Calculated properties

rhombohedral ordered Mg$_{0.25}$Cd$_{0.75}$S$_{0.5}$Se$_{0.5}$ (No. 160), (11$\bar{2}$0)-oriented surface, 10.5 Å thick by hybrid DFT (HSE06) => surface formation energy 0.37 J/m^2
trigonal Cd$_3$Hg$_3$S$_4$Se$_2$ (No. 156), iodine at the selenium position (I$_{\mathrm{Se}}$) (next to 4 Cd), 1 out of 6 by DFT (r2SCAN) => calculated highest occupied to lowest unoccupied eigenvalue gap 0.000 eV
trigonal Ti$_5$NbCN$_5$ (No. 156) by optB88-vdW => electronic density of states near the Fermi level (within about 0.4 eV) 0.386 states/eV per atom
rhombohedral ordered Ta$_{0.5}$Nb$_{0.5}$C (No. 160), (11$\bar{2}$0)-oriented surface, 6.2 Å thick by DFT (PBEsol) => workfunction 3.96 eV
KLaSiSe4 (P21), neutral Se vacancy (site 1 of 4), 28-atom cell by vdW-DF-cx => calculated widest gap in the density of states around E$_F$ 1.901 eV, calculated highest occupied to lowest unoccupied eigenvalue gap 1.901 eV
trigonal Mg$_2$Pd$_3$Sb (No. 164), (10$\bar{1}$0)-oriented surface, 7.8 Å thick by DFT (r2SCAN) => mean nearest-neighbour (NN) spacing 2.652 Å, film thickness measured between the outermost atomic centers 6.580 Å, smallest interatomic separation 2.531 Å
MnV4PtC2 (Immm) by DFT (PBEsol) => mean atomic volume 10.9 Å3/atom
SrRhNiGa2 (I-4m2) by hybrid DFT (HSE06) => electronic density of states near the Fermi level (within about 0.4 eV) 0.338 states/eV per atom
tetragonal Sc$_5$As$_4$S (No. 87) by DFT (PBEsol) => stiffness matrix element C33 225.6 GPa, stiffness matrix element C44 46.65 GPa, ν$_{VRH}$ 0.231, aggregate compressional wave velocity V$_P$ 6.114 km s⁻¹, transverse sound velocity v$_t$ of the polycrystalline aggregate 3.617 km s⁻¹, elastic Debye temperature θ$_D$ 445.0 K
tetragonal Ca$_2$IrCuN (No. 123), neutral native copper interstitial (Cu$_{\mathrm{i}}$), supercell size: 30 atoms, reference: pure elements by PET-MAD-S 1.6 (machine-learned potential) => energy of formation 0.54 eV
trigonal BaYZn$_2$Ge$_2$ (No. 164), (11$\bar{2}$0)-oriented surface, 8.5 Å thick by optPBE-vdW (remark: doubtful: it includes the strain energy of another functional's geometry) => surface formation energy 0.91 J/m^2
trigonal LaAgSe$_2$O$_8$ (No. 164) by DFT (r2SCAN) => onset energy of strong light absorption (abs. coeff. 10/μm) 4.375 eV, reflectance (589 nm) 9.474 %, n at 589 nm 1.889, k (589 nm) 0.000, n at 193 nm 2.018, k (193 nm) 0.571